Simulation summary

r2SCAN meta-GGA run on Pt3Sn2Bi (space group Cmcm) finished: total magnetic moment per atom = 0.0 μ_B/atom
r2SCAN meta-GGA run on tetragonal Rh2Ir (space group I4_1/amd) finished: formation enthalpy = 0.0 eV atom⁻¹
r2SCAN meta-GGA run on orthorhombic beta-LiAlO2 finished: compression modulus = 100 GPa
HSE06 hybrid DFT run on Cs2Tl8Al10HfGe9O40 (space group P-4) finished: cell volume per atom = 19 Å3/atom
r2SCAN+rVV10 run on trigonal Be4GeTe5 (space group P3m1), temperature: 300 finished: maximum directional lattice thermal conductivity at 300 K from the Boltzmann transport equation with r2SCAN = 17.25 W/mK, r2SCAN-BTE orientationally averaged lattice thermal conductivity at 300 K in the isotopically pure limit = 15.17 W/mK, fractional four-phonon contribution to the inverse lifetime of heat-carrying phonons at 300 K from Boltzmann transport theory at the r2SCAN level = 12.0 %, cutoff MFP giving half of the total lattice thermal conductivity at 300 K by the BTE with the r2SCAN meta-GGA = 51.4 nm, r2SCAN-BTE κ_l ∥ a at 300 K = 17.25 W/mK, lattice thermal conductivity along the b axis at 300 K (BTE, r2SCAN) = 17.25 W/mK
DFT (PBEsol) run on triclinic Ru4Os5Ga3Al3Si9 (space group P-1) finished: modulus of rigidity = 117 GPa, elastic modulus = 295 GPa
r2SCAN meta-GGA run on hexagonal Mg2NiGa (space group P6_3/mmc), spin-paired calculation finished: cell volume per atom = 17 Å3/atom
r2SCAN, from the Fermi surface run on rhombohedral HfZrN2 (space group R-3m) finished: ⟨ħω_p⟩ = 7.80 eV
r2SCAN+U run on CaUF6 (space group P31m) (remark: the magnetic order is undecided) finished: total magnetic moment per atom = 0.2 μ_B/atom
r2SCAN meta-GGA run on monoclinic SrRh2O4 (space group P2_1/m) finished: formation enthalpy = -1.6 eV atom⁻¹
r2SCAN+U run on Al2CrV3O12 (space group C2/m) finished: modulus of rigidity = 84 GPa, elastic modulus = 216 GPa
r2SCAN+rVV10 run on orthorhombic CsPrCuTe3 (010) surface (space group Cmcm) finished: γ_surf = 0.3 J/m^2
r2SCAN+rVV10 run on Li2In4AlAs3Se4 (space group C2) finished: cell volume per atom = 26 Å3/atom
r2SCAN+rVV10 run on cubic NaLiTlBi (space group F-43m) finished: total magnetic moment per atom = 0.0 μ_B/atom
r2SCAN meta-GGA run on rhombohedral SrHg3Ti4O12 (10-10) surface (space group R-3) finished: γ_surf = 1.1 J/m^2
r2SCAN meta-GGA run on zincblende BN finished: formation enthalpy = -1.3 eV atom⁻¹; vs expt.: formation enthalpy -266.8 kJ/mol (cubic (c-BN), 298 K, fluorine combustion calorimetry)
HSE06 hybrid DFT run on Rb2BaSnTe4 (space group P21/c) finished: calculated direct band gap = 2.01 eV
Boltzmann equation in PET-MAD, on a structure that the potential relaxed and DFT didn't run on ScTi4Ni4CuSi5 (space group R3m), temperature: 300 finished: isotropic average of the lattice thermal conductivity κ_l at 300 K from MLP-based BTE calculations = 17.71 W/mK, κ_L along the highest-κ_L direction (BTE, MLIP, 300 K) = 20.42 W/mK, lattice thermal conductivity along the least conductive direction at 300 K (BTE, machine-learned potential) = 12.29 W/mK, ratio of largest to smallest principal lattice thermal conductivity at 300 K from the phonon Boltzmann equation with a machine-learnt potential = 1.66, κ_L,avg (300 K, isotopically pure, BTE, MLIP) = 18.56 W/mK, MLIP-BTE average phonon linewidth normalized by frequency at 300 K = 0.48 %
r2SCAN+rVV10 run on rhombohedral Tl6PbBr8 (space group R-3) finished: formation enthalpy = -0.9 eV atom⁻¹
the Bethe-Salpeter equation (on r2SCAN's bands) run on Hg2WO4 (space group C2/c) finished: lowest singlet exciton binding energy from the Bethe–Salpeter equation = 0.382 eV, energy of the first bright exciton relative to the lowest singlet exciton = 0.000 meV, energy difference ΔE between the first non-dark singlet state and the lowest singlet state = 0.000 meV, total oscillator strength of the first bright excitonic transition = 0.22 per nm³, oscillator strength f of the lowest-energy bright exciton, maximized over light polarization = 0.7 per nm³
r2SCAN meta-GGA run on trigonal ScZr4B4C3 (space group P-3m1) finished: mean linear thermal expansion coefficient at 300 K within the full quasi-harmonic approximation (r2SCAN) = 5.8 ×10⁻⁶ K⁻¹, fraction of the positive contribution to thermal expansion canceled by modes with negative Grüneisen parameters at 300 K (r2SCAN) = 0.00 %
r2SCAN meta-GGA run on tetragonal LiCu2O3 (space group I-4m2) finished: compression modulus = 126 GPa
r2SCAN+U run on Mg4VO5 (space group P-3m1), temperature: 300 finished: 4-phonon to total scattering rate ratio τ_4ph⁻¹/τ_tot⁻¹ for heat-carrying modes (phonon BTE, r2SCAN+U, 300 K) = 9.6 %, Λ_50 (r2SCAN+U phonon BTE, 300 K) = 24.5 nm, gain in phonon thermal conductivity at 300 K with a single isotope per element (r2SCAN with a Hubbard U) = 10.8 %
r2SCAN+U run on monoclinic wolframite-type CuWO4 finished: modulus of rigidity = 59 GPa, elastic modulus = 156 GPa
HSE06 hybrid DFT run on β-NaFeO2-type ZnGeN2, temperature: 300 finished: BTE-predicted c-direction phonon thermal conductivity κ_ph at 300 K in HSE06 = 67.44 W/mK
r2SCAN meta-GGA run on RbNbO2F2 (space group Ama2) finished: total magnetic moment per atom = 0.0 μ_B/atom
Boltzmann equation in r2SCAN+U run on MgMnF4 (space group P21/c) (remark: without scattering by spins) finished: κ_L,max/κ_L,min at 300 K from the r²SCAN+U phonon BTE = 1.36, lowest directional κ_L at 300 K (r2SCAN+U, phonon BTE) = 5.82 W/mK, isotropically averaged lattice contribution to the thermal conductivity at 300 K (DFT+U, r2SCAN functional) = 6.50 W/mK
r2SCAN meta-GGA run on VSi2 (space group F222) finished: mass density = 4.74 g/cc, formation energy with respect to competing phases = 29 meV per atom, cohesive energy = 5.10 eV atom⁻¹, DOS at the Fermi level = 0.48 per eV per atom; vs expt.: VSi2 (C40, P6222): density 4.62 g/cm³
r2SCAN meta-GGA run on Ba2CdTaO6 (space group Fm-3m), (100) surface finished: work function Φ = 4.3 eV
HSE06 hybrid DFT run on wurtzite AlN (space group P63mc) finished: total magnetic moment per atom = 0.0 μ_B/atom
r2SCAN+U run on hexagonal Cs4Cu6O5 (space group P-62c) finished: calculated bandgap = 1.8 eV
HSE06 hybrid DFT run on orthorhombic BaZnF4 (space group Cmc2_1) finished: calculated bandgap = 7.1 eV